First-principles data

1. Ta3Bi7O18 [P1, #1]: DFT (r2SCAN) density 9.28 g/cm³, energy above competing phases 3 meV/atom, cohesive energy 5.27 eV/atom; vs experiment: Ta3Bi7O18 (phase not stated): density = 9.395 g/cm³ (from XRD lattice parameters)
2. ReTaHf [P4/nmm, #129]: DFT (r2SCAN) formation energy -0.32 eV/atom
3. ScCu3O6 [Cmmm, #65]: hybrid DFT (HSE06) net magnetic moment 0.00 μB/atom
4. V4O5F7 [P1, #1]: r2SCAN+U (remark: the magnetic order is undecided) net magnetic moment 0.19 μB/atom
5. BiCdP [C2, #5]: HSE06 with spin-orbit coupling narrowing of HSE06's band gap by spin-orbit coupling 0.00 eV
6. hexagonal ZrO [P-62m, #189]: DFT (r2SCAN) mean voltage with Li down to 0.05 V 0.28 V, capacity for Li down to 0.05 V 158 mAh/g, change of volume with Li down to 0.05 V 38 %
7. Sr2O(CN2) [C2/c]: hybrid DFT (HSE06) calculated band gap 4.44 eV
8. CoScSi [Pnma, #62]: DFT (LDA) bulk modulus 161 GPa